With PBEsol, we obtain for a SiTi(010) slab (space group Cmmm, No. 65) (12.3 Å thick layer) a surface energy of 1.39 J/m². Calculations on an In2Pt(111) slab (space group Fm-3m, No. 225) (3.7 Å thick layer) with SevenNet-l3i5 (machine-learned potential) yield a surface energy of 0.61 J/m². Calculations on the (11-20) surface of MgCd2O3 (space group P3m1) (3.4 Å film) with RPBE (remark: doubtful: it includes the strain energy of another functional's geometry) yield a surface energy of 0.75 J/m². In experiments on O2Zr (monoclinic, P21/c), the mean surface energy is 1.9 J/m² (surface enthalpy, derived from experimental data). Calculations on a monoclinic O2Zr(010) slab (5.2 Å thick layer) with PBEsol yield a surface energy of 2.42 J/m². In the lab, O2Si (phase not stated) shows a mean surface energy of 0.287 J/m². With MACE-MPA-0 (machine-learned potential), we obtain for an O2Si(010) slab (space group Pna21, No. 33) (7.1 Å thick layer) a surface energy of 1.89 J/m². With PBE, we obtain for a PdPtS2(110) slab (space group Pmm2, No. 25) (9.0 Å thick layer) (remark: doubtful: it includes the strain energy of another functional's geometry) a surface energy of 0.70 J/m². As measured, the (110) surface of GaP (F-43m) has a surface energy of 1.9 J/m² (zinc-blende, (110) face). With rSCAN, we obtain for a 3C-GaP(110) slab (5.8 Å thick layer) (remark: doubtful: it includes the strain energy of another functional's geometry) a surface energy of 0.96 J/m². With PET-OMAD-S (machine-learned potential), we obtain for an epsilon-FeSi-type NiSi(001) slab (6.8 Å thick layer) a surface energy of 1.02 J/m².